Simulation summary

Compound, Case, Functional, Remark, Zn 2p core-level shift (CLS) from the mean Zn binding energy in the pristine film [eV]
a-InGaZnO₄, "Zn atom (neighbours O at 1.94, 1.99 and 2.12 Å; H at 1.54 Å; nearest metal Zn at 3.05 Å; 1.54 Å from the defect) at an O vacancy holding one H (charge -1; as H on metal; the missing O was bonded to 2 Ga and 2 Zn; nearest metals Zn at 2.0 Å, Ga at 2.0 Å, Zn at 2.0 Å, Ga at 2.4 Å and Zn at 3.3 Å)", r2SCAN ΔSCF, "not checked against measurements; a learned potential made the glass; metals trap two of the electrons, and in HSE06 such forms are almost never as stable as charge +1; without the cell's charged background, about 0.2 eV higher per unit of positive charge", 0.01